Relaxed structures from a DFT study of N on Ge's site at the Lomer edge dislocation in Ge (Fd-3m)

They can include metastable forms and reference structures, such as a clean host or a free molecule. Learned potentials proposed many of the starting structures, and made any amorphous part.

The defect in the dipole's cell (Ge559N, charge +1), relaxed in r2SCAN:
560
Lattice="19.962 -20.1924 -2.0262 19.9653 20.1924 1.9898 0 0 16.0607" pbc="T T T"
Ge 19.956 -18.034 -0.017
Ge 22.096 -16.596 -0.021
Ge 18.051 -16.544 -0.018
Ge 20.478 -12.275 -0.019
Ge 24.491 -12.273 -0.024
Ge 16.568 -12.221 -0.015
Ge 12.656 -12.079 -0.012
Ge 10.645 -10.758 -0.01
Ge 14.658 -10.758 -0.014
Ge 18.546 -10.802 -0.016
Ge 22.49 -10.823 -0.023
Ge 26.563 -10.848 -0.026
Ge 8.648 -6.77 -0.008
Ge 12.641 -6.767 -0.012
Ge 16.516 -6.605 -0.014
Ge 20.387 -6.495 -0.02
Ge 24.423 -6.452 -0.024
Ge 28.556 -6.306 -0.027
Ge 32.66 -6.305 -0.03
Ge 10.643 -5.471 -0.01
Ge 6.784 -5.263 -0.008
Ge 14.505 -5.261 -0.012
Ge 18.353 -5.055 -0.017
Ge 22.33 -5.037 -0.02
Ge 26.399 -4.957 -0.026
Ge 34.816 -4.952 -0.033
Ge 30.61 -4.773 -0.031
Ge 9.398 -1.307 -0.009
Ge 11.891 -1.308 -0.01
Ge 5.634 -0.82 -0.003
Ge 15.656 -0.818 -0.015
Ge 1.604 -0.746 0.001
Ge 19.695 -0.745 -0.017
Ge 23.746 -0.694 -0.02
Ge 37.505 -0.699 -0.036
Ge 27.873 -0.553 -0.013
Ge 33.397 -0.463 0.05
Ge 31.914 1.5 0.235
Ge 19.678 -19.448 1.993
Ge 22.314 -15.162 1.984
Ge 18.329 -15.142 1.987
Ge 20.373 -13.704 1.984
Ge 24.41 -13.741 1.982
Ge 16.461 -13.637 1.954
Ge 10.645 -9.423 1.997
Ge 14.658 -9.42 1.994
Ge 18.548 -9.406 1.99
Ge 22.492 -9.37 1.984
Ge 26.565 -9.343 1.981
Ge 30.606 -9.334 1.979
Ge 8.632 -8.101 1.999
Ge 12.655 -8.097 1.996
Ge 16.583 -7.977 1.993
Ge 20.479 -7.925 1.988
Ge 24.496 -7.92 1.983
Ge 28.58 -7.826 1.98
Ge 10.645 -4.17 1.998
Ge 6.872 -3.903 2
Ge 14.42 -3.9 1.996
Ge 18.172 -3.638 1.99
Ge 22.154 -3.601 1.986
Ge 26.271 -3.495 1.982
Ge 34.965 -3.499 1.976
Ge 30.618 -3.243 1.979
Ge 8.873 -2.595 1.998
Ge 12.417 -2.596 1.998
Ge 5.193 -2.219 2.003
Ge 16.098 -2.216 1.992
Ge 20.051 -2.154 1.99
Ge 24.075 -2.114 1.986
Ge 37.156 -2.114 1.972
Ge 28.259 -1.983 1.982
Ge 32.996 -1.979 1.975
Ge 8.259 1.973 2.001
Ge 13.017 1.973 1.994
Ge 4.066 2.112 2.005
Ge 17.195 2.114 1.991
Ge 21.227 2.156 1.987
Ge 25.196 2.218 1.985
Ge 35.902 2.206 1.973
Ge 28.855 2.638 1.981
N 32.276 2.665 1.98
Ge 10.637 3.244 1.998
Ge 6.278 3.496 2.001
Ge 14.99 3.498 1.994
Ge 19.113 3.602 1.99
Ge 23.108 3.64 1.987
Ge 34.024 3.718 1.975
Ge 26.847 3.94 1.982
Ge 30.796 4.016 1.978
Ge 8.616 7.828 1.999
Ge 12.671 7.83 1.996
Ge 16.755 7.923 1.993
Ge 20.769 7.924 1.988
Ge 24.67 7.983 1.984
Ge 28.61 8.096 1.981
Ge 10.643 9.336 1.997
Ge 14.684 9.347 1.994
Ge 18.755 9.375 1.991
Ge 22.697 9.402 1.985
Ge 26.601 9.417 1.983
Ge 24.743 13.579 1.983
Ge 16.83 13.745 1.991
Ge 20.865 13.7 1.989
Ge 22.904 15.131 1.987
Ge 18.923 15.159 1.989
Ge 31.914 1.496 3.724
Ge 33.398 -0.466 3.902
Ge 29.406 1.339 3.947
Ge 34.386 5.197 3.941
Ge 20.046 -18.039 3.999
Ge 18.17 -16.553 3.999
Ge 22.148 -16.593 3.994
Ge 20.475 -12.277 3.993
Ge 24.491 -12.273 3.99
Ge 16.549 -12.249 3.975
Ge 12.655 -12.074 4.013
Ge 10.642 -10.761 4.003
Ge 14.66 -10.761 4
Ge 18.531 -10.82 3.984
Ge 22.487 -10.825 3.99
Ge 26.563 -10.849 3.989
Ge 8.648 -6.771 4.007
Ge 12.641 -6.768 4.004
Ge 16.516 -6.606 4
Ge 20.388 -6.495 3.994
Ge 24.423 -6.452 3.99
Ge 28.557 -6.306 3.987
Ge 32.661 -6.305 3.985
Ge 10.643 -5.472 4.005
Ge 6.784 -5.264 4.007
Ge 14.505 -5.262 4.003
Ge 18.353 -5.055 3.997
Ge 22.331 -5.037 3.994
Ge 26.399 -4.957 3.99
Ge 34.815 -4.952 3.984
Ge 30.61 -4.773 3.989
Ge 9.398 -1.308 4.006
Ge 11.892 -1.308 4.006
Ge 5.634 -0.821 4.01
Ge 15.656 -0.819 4
Ge 1.604 -0.748 4.011
Ge 19.695 -0.745 3.998
Ge 23.745 -0.696 3.993
Ge 37.505 -0.698 3.979
Ge 27.872 -0.553 3.978
Ge 7.861 0.556 4.009
Ge 13.425 0.558 4.002
Ge 3.755 0.693 4.014
Ge 17.535 0.697 3.998
Ge 21.583 0.748 3.995
Ge 25.63 0.821 3.995
Ge 35.632 0.816 3.989
Ge 10.642 4.778 4.006
Ge 6.425 4.958 4.008
Ge 14.857 4.96 4.002
Ge 18.925 5.036 3.997
Ge 22.907 5.057 3.994
Ge 26.747 5.273 3.998
Ge 30.676 5.418 3.964
Ge 8.586 6.309 4.006
Ge 12.696 6.31 4.003
Ge 16.831 6.455 4
Ge 20.865 6.494 3.995
Ge 24.736 6.616 3.993
Ge 28.653 6.718 3.95
Ge 32.61 6.795 3.994
Ge 18.756 10.827 3.999
Ge 22.699 10.794 3.994
Ge 26.602 10.758 3.99
Ge 14.686 10.852 4.003
Ge 24.675 12.207 3.992
Ge 16.752 12.279 4.001
Ge 20.769 12.274 3.996
Ge 12.67 12.368 4.004
Ge 23.089 16.548 3.995
Ge 19.109 16.589 3.998
Ge 21.211 18.034 3.995
Ge 32.4 2.618 5.911
Ge 19.686 -19.446 6.006
Ge 22.331 -15.158 6.002
Ge 18.353 -15.133 6.005
Ge 20.391 -13.7 6.003
Ge 24.421 -13.738 5.999
Ge 16.516 -13.583 6.008
Ge 10.642 -9.426 6.012
Ge 14.661 -9.422 6.008
Ge 18.543 -9.415 5.995
Ge 22.492 -9.371 5.998
Ge 26.566 -9.343 5.996
Ge 30.607 -9.333 5.994
Ge 8.632 -8.102 6.014
Ge 12.655 -8.103 6.009
Ge 16.585 -7.978 6.007
Ge 20.475 -7.931 5.997
Ge 24.495 -7.92 5.998
Ge 28.58 -7.825 5.995
Ge 10.644 -4.172 6.014
Ge 6.87 -3.903 6.014
Ge 14.419 -3.902 6.011
Ge 18.17 -3.639 6.005
Ge 22.15 -3.603 6.002
Ge 26.268 -3.488 5.992
Ge 34.922 -3.444 5.959
Ge 30.603 -3.223 5.987
Ge 8.872 -2.596 6.013
Ge 12.416 -2.598 6.013
Ge 5.191 -2.218 6.018
Ge 16.096 -2.217 6.008
Ge 20.048 -2.154 6.006
Ge 24.068 -2.115 6.003
Ge 37.145 -2.106 5.986
Ge 28.245 -1.965 5.995
Ge 32.939 -1.887 5.951
Ge 8.273 1.973 6.016
Ge 13.017 1.973 6.01
Ge 4.103 2.112 6.02
Ge 17.19 2.114 6.005
Ge 21.215 2.155 6.002
Ge 25.167 2.216 6
Ge 36.062 2.226 5.991
Ge 28.865 2.6 5.98
Ge 10.643 3.242 6.013
Ge 6.3 3.497 6.016
Ge 14.989 3.498 6.01
Ge 19.106 3.603 6.005
Ge 23.092 3.642 6.003
Ge 26.85 3.896 5.992
Ge 34.391 3.918 5.996
Ge 30.627 4.182 6.007
Ge 8.616 7.828 6.014
Ge 12.671 7.829 6.011
Ge 16.756 7.923 6.008
Ge 20.771 7.923 6.003
Ge 24.674 7.981 6.002
Ge 28.629 8.063 5.971
Ge 10.643 9.336 6.013
Ge 14.684 9.347 6.01
Ge 18.757 9.374 6.007
Ge 22.7 9.401 6.002
Ge 26.618 9.397 5.983
Ge 24.743 13.579 5.999
Ge 16.83 13.746 6.011
Ge 20.865 13.7 6.005
Ge 22.904 15.13 6.002
Ge 18.923 15.159 6.006
Ge 20.05 -18.037 8.012
Ge 18.174 -16.55 8.012
Ge 22.153 -16.591 8.009
Ge 20.485 -12.272 8.011
Ge 24.497 -12.271 8.007
Ge 16.585 -12.21 8.015
Ge 12.66 -12.077 8.018
Ge 10.644 -10.76 8.02
Ge 14.664 -10.759 8.017
Ge 18.556 -10.794 8.014
Ge 22.495 -10.821 8.008
Ge 26.567 -10.846 8.005
Ge 8.646 -6.773 8.022
Ge 12.64 -6.773 8.018
Ge 16.517 -6.609 8.016
Ge 20.382 -6.505 8.01
Ge 24.423 -6.451 8.004
Ge 28.555 -6.301 8
Ge 32.656 -6.297 7.997
Ge 10.642 -5.475 8.02
Ge 6.783 -5.265 8.022
Ge 14.504 -5.266 8.018
Ge 18.352 -5.057 8.013
Ge 22.325 -5.043 8.01
Ge 26.397 -4.952 8.003
Ge 34.797 -4.92 7.981
Ge 30.607 -4.764 7.998
Ge 9.399 -1.309 8.021
Ge 11.891 -1.309 8.02
Ge 5.637 -0.822 8.026
Ge 15.652 -0.819 8.014
Ge 1.608 -0.749 8.028
Ge 19.686 -0.746 8.013
Ge 23.725 -0.696 8.009
Ge 37.495 -0.689 7.994
Ge 27.83 -0.553 8.002
Ge 33.392 -0.543 7.997
Ge 7.865 0.557 8.024
Ge 13.424 0.558 8.017
Ge 3.761 0.694 8.028
Ge 17.529 0.697 8.013
Ge 21.57 0.748 8.01
Ge 25.603 0.819 8.009
Ge 35.621 0.827 7.996
Ge 29.373 1.308 7.995
Ge 31.858 1.313 7.957
Ge 10.645 4.778 8.021
Ge 6.434 4.959 8.024
Ge 14.858 4.96 8.017
Ge 18.924 5.037 8.013
Ge 22.904 5.059 8.01
Ge 26.758 5.257 8.003
Ge 34.471 5.271 8.006
Ge 30.62 5.48 8.012
Ge 8.592 6.31 8.022
Ge 12.697 6.311 8.02
Ge 16.83 6.457 8.016
Ge 20.863 6.497 8.013
Ge 24.745 6.604 8.005
Ge 28.619 6.767 8.003
Ge 32.612 6.781 8.004
Ge 26.609 10.746 7.994
Ge 18.757 10.828 8.016
Ge 22.701 10.793 8.01
Ge 14.686 10.853 8.018
Ge 24.682 12.198 8
Ge 16.752 12.279 8.017
Ge 20.77 12.273 8.012
Ge 12.67 12.37 8.02
Ge 23.086 16.548 8.011
Ge 19.1 16.595 8.013
Ge 21.207 18.036 8.01
Ge 19.687 -19.446 10.018
Ge 22.331 -15.158 10.018
Ge 18.354 -15.133 10.02
Ge 20.391 -13.7 10.018
Ge 24.421 -13.738 10.014
Ge 16.516 -13.583 10.024
Ge 10.641 -9.425 10.028
Ge 14.661 -9.421 10.024
Ge 18.543 -9.414 10.033
Ge 22.493 -9.369 10.017
Ge 26.566 -9.34 10.013
Ge 30.607 -9.328 10.01
Ge 8.63 -8.102 10.031
Ge 12.654 -8.102 10.028
Ge 16.585 -7.977 10.025
Ge 20.475 -7.93 10.026
Ge 24.496 -7.917 10.015
Ge 28.581 -7.82 10.011
Ge 10.644 -4.172 10.027
Ge 6.871 -3.904 10.03
Ge 14.419 -3.903 10.025
Ge 18.169 -3.64 10.02
Ge 22.148 -3.604 10.016
Ge 26.265 -3.491 10.012
Ge 34.944 -3.479 10.006
Ge 30.603 -3.232 10.009
Ge 8.872 -2.597 10.028
Ge 12.416 -2.599 10.027
Ge 5.192 -2.219 10.033
Ge 16.096 -2.217 10.022
Ge 20.046 -2.154 10.02
Ge 24.064 -2.114 10.016
Ge 37.147 -2.106 10.002
Ge 28.237 -1.966 10.013
Ge 32.967 -1.962 10.006
Ge 8.274 1.972 10.031
Ge 13.017 1.973 10.024
Ge 4.106 2.112 10.036
Ge 17.187 2.114 10.021
Ge 21.208 2.156 10.018
Ge 25.158 2.217 10.016
Ge 36.068 2.223 10.004
Ge 28.846 2.594 10.011
Ge 32.386 2.598 10.009
Ge 10.644 3.242 10.028
Ge 6.303 3.497 10.031
Ge 14.987 3.498 10.025
Ge 19.103 3.603 10.021
Ge 23.085 3.641 10.018
Ge 26.841 3.897 10.012
Ge 34.386 3.902 10.007
Ge 30.617 4.168 10.009
Ge 8.619 7.83 10.03
Ge 12.672 7.831 10.028
Ge 16.756 7.925 10.024
Ge 20.768 7.925 10.021
Ge 24.676 7.975 10.015
Ge 28.603 8.101 10.012
Ge 10.645 9.339 10.029
Ge 14.685 9.35 10.027
Ge 18.754 9.379 10.025
Ge 22.702 9.397 10.016
Ge 26.598 9.421 10.014
Ge 24.748 13.568 10.013
Ge 20.862 13.702 10.019
Ge 16.817 13.766 10.013
Ge 22.907 15.124 10.016
Ge 18.92 15.163 10.02
Ge 20.047 -18.039 12.026
Ge 18.17 -16.553 12.025
Ge 22.148 -16.593 12.024
Ge 20.475 -12.277 12.03
Ge 24.491 -12.272 12.023
Ge 12.655 -12.073 12.023
Ge 10.641 -10.761 12.037
Ge 14.66 -10.76 12.033
Ge 18.531 -10.819 12.045
Ge 22.488 -10.824 12.025
Ge 26.563 -10.847 12.02
Ge 8.647 -6.77 12.038
Ge 12.64 -6.768 12.033
Ge 16.516 -6.606 12.032
Ge 20.387 -6.494 12.027
Ge 24.424 -6.448 12.023
Ge 28.556 -6.3 12.021
Ge 32.656 -6.296 12.019
Ge 10.642 -5.471 12.036
Ge 6.782 -5.263 12.038
Ge 14.505 -5.262 12.034
Ge 18.352 -5.055 12.029
Ge 22.33 -5.036 12.026
Ge 26.398 -4.951 12.022
Ge 34.797 -4.919 12.031
Ge 30.608 -4.764 12.021
Ge 9.398 -1.309 12.035
Ge 11.891 -1.309 12.035
Ge 5.637 -0.822 12.041
Ge 15.652 -0.819 12.03
Ge 1.608 -0.749 12.042
Ge 19.686 -0.746 12.028
Ge 23.725 -0.697 12.024
Ge 37.495 -0.689 12.01
Ge 27.831 -0.553 12.023
Ge 33.392 -0.542 12.015
Ge 7.864 0.557 12.039
Ge 13.424 0.558 12.032
Ge 3.761 0.694 12.043
Ge 17.529 0.697 12.028
Ge 21.57 0.748 12.025
Ge 25.603 0.819 12.023
Ge 35.621 0.828 12.011
Ge 29.373 1.309 12.028
Ge 10.645 4.778 12.036
Ge 6.434 4.959 12.04
Ge 14.857 4.96 12.032
Ge 18.924 5.037 12.028
Ge 22.904 5.059 12.025
Ge 26.758 5.257 12.022
Ge 34.472 5.272 12.006
Ge 30.62 5.48 12.005
Ge 8.592 6.31 12.037
Ge 12.697 6.311 12.035
Ge 16.83 6.456 12.031
Ge 20.864 6.495 12.027
Ge 24.745 6.604 12.023
Ge 28.619 6.767 12.02
Ge 32.612 6.781 12.011
Ge 26.608 10.747 12.032
Ge 18.748 10.841 12.03
Ge 22.699 10.794 12.023
Ge 14.683 10.859 12.033
Ge 24.68 12.2 12.028
Ge 16.74 12.301 12.031
Ge 20.768 12.276 12.026
Ge 12.669 12.377 12.034
Ge 23.088 16.546 12.024
Ge 19.101 16.596 12.028
Ge 21.21 18.034 12.024
Ge 16.549 -12.248 12.057
Ge 31.858 1.313 12.063
Ge 19.678 -19.447 14.033
Ge 22.314 -15.162 14.035
Ge 18.329 -15.142 14.038
Ge 20.373 -13.704 14.037
Ge 24.41 -13.741 14.031
Ge 10.645 -9.422 14.043
Ge 14.658 -9.419 14.039
Ge 18.548 -9.405 14.039
Ge 22.492 -9.369 14.031
Ge 26.565 -9.342 14.028
Ge 30.607 -9.332 14.025
Ge 8.632 -8.101 14.046
Ge 12.655 -8.097 14.041
Ge 16.583 -7.976 14.04
Ge 20.479 -7.924 14.035
Ge 24.496 -7.919 14.029
Ge 28.58 -7.825 14.026
Ge 10.644 -4.17 14.043
Ge 6.87 -3.902 14.046
Ge 14.419 -3.9 14.041
Ge 18.17 -3.638 14.036
Ge 22.151 -3.6 14.033
Ge 26.268 -3.487 14.032
Ge 30.603 -3.222 14.031
Ge 8.872 -2.595 14.044
Ge 12.416 -2.597 14.043
Ge 5.191 -2.217 14.049
Ge 16.097 -2.215 14.038
Ge 20.048 -2.153 14.036
Ge 24.069 -2.112 14.032
Ge 37.145 -2.106 14.018
Ge 28.245 -1.965 14.031
Ge 8.273 1.972 14.047
Ge 13.017 1.973 14.04
Ge 17.19 2.114 14.036
Ge 21.214 2.155 14.034
Ge 25.167 2.215 14.032
Ge 36.062 2.226 14.016
Ge 28.864 2.6 14.042
Ge 10.643 3.242 14.043
Ge 6.3 3.496 14.047
Ge 14.989 3.498 14.04
Ge 19.106 3.603 14.036
Ge 23.092 3.642 14.033
Ge 26.849 3.896 14.033
Ge 34.393 3.919 14.017
Ge 30.626 4.183 14.011
Ge 8.616 7.829 14.045
Ge 12.671 7.831 14.042
Ge 16.755 7.925 14.038
Ge 20.769 7.925 14.032
Ge 24.673 7.981 14.027
Ge 10.643 9.339 14.043
Ge 14.684 9.35 14.039
Ge 18.754 9.378 14.034
Ge 22.7 9.401 14.03
Ge 26.618 9.398 14.044
Ge 24.741 13.58 14.03
Ge 20.861 13.703 14.035
Ge 16.816 13.767 14.05
Ge 22.902 15.132 14.033
Ge 18.919 15.164 14.036
Ge 16.462 -13.637 14.078
Ge 34.922 -3.443 14.054
Ge 32.938 -1.886 14.06
Ge 4.103 2.112 14.051
Ge 32.401 2.621 14.107
Ge 28.628 8.063 14.052
Ge 13.425 0.558 16.047
Ge 17.535 0.697 16.044
Ge 21.583 0.748 16.04
Ge 25.631 0.822 16.038
Ge 35.633 0.816 16.018
Ge 14.857 4.96 16.047
Ge 18.925 5.037 16.043
Ge 22.906 5.058 16.04
Ge 26.748 5.273 16.027
Ge 12.696 6.311 16.049
Ge 16.83 6.456 16.046
Ge 20.864 6.496 16.041
Ge 24.736 6.616 16.035
Ge 32.61 6.797 16.021
Ge 18.756 10.828 16.043
Ge 22.699 10.795 16.037
Ge 26.602 10.758 16.037
Ge 14.685 10.853 16.048
Ge 24.675 12.207 16.037
Ge 16.752 12.279 16.044
Ge 20.768 12.274 16.04
Ge 12.67 12.37 16.049
Ge 19.1 16.595 16.044
Ge 23.085 16.551 16.042
Ge 21.205 18.038 16.042
Ge 7.861 0.557 16.054
Ge 3.755 0.693 16.057
Ge 29.404 1.34 16.076
Ge 10.642 4.779 16.05
Ge 6.425 4.958 16.055
Ge 34.386 5.199 16.071
Ge 30.676 5.42 16.052
Ge 8.586 6.309 16.053
Ge 28.653 6.718 16.073
